Computed values

## alpha-Al₂O₃, Er replacing Al, charge state q = 0
DFT (r2SCAN) results
Er displacement from the ideal lattice site: 0.28 Å